| Crystal | Symmetry | Case | Theory | Remark | Result | observed |
|---|---|---|---|---|---|---|
| Bi3SbTe6 | Cm | sheet, 1 layer | PBE+D4 | - | electron affinity 4.32 eV | - |
| CoN | F-43m | (110) surface, 4.5 Å film | PBE | - | γ_surf 1.18 J m⁻² | - |
| Cs3Mg3Br5Cl4 | P-1 | - | r²SCAN | - | average nearest-neighbor distance around Br (CN = 2) 2.688 Å | - |
| monoclinic Mo₄SSe₇ | #8 | - | r²SCAN+rVV10 | - | hole effective mass (harmonic mean over directions) 0.875 m_0 | - |
| rock-salt ScN | Fm-3m | neutral Sc vacancy, 32-atom cell | LDA | doubtful: the moment doesn't fit the electron count, so bands are partly filled on this k-mesh | calculated maximum bandgap in the neighbourhood of the Fermi energy 0.301 eV; calculated E_LUMO − E_HOMO 0.000 eV | undoped ScN (Fm-3m): band gap 0.9 eV |
| orthorhombic hafnium vanadium oxide (HfV₃O₈) | #47 | - | r²SCAN | doubtful: it includes the strain energy of another functional's geometry | formation enthalpy -2.87 eV/atom | - |
| cubic B₄As₃N | #215 | - | PBEsol | - | volume 11.4 Å³ per atom | - |
| monoclinic indium gallium aluminum nitride (InGa₂Al₃N₆) | #8 | Ge incorporated on the Al sublattice (GeAl) (site 3 of 3), 16.7% Ge | PBE | - | length of lattice vector a 12.03 Å; b-axis lattice constant 3.236 Å; c-axis lattice parameter 7.712 Å; ⟨d_NN⟩ (dopant site, 4-fold coordination) 1.945 Å; change in average atomic volume 1.986 % | - |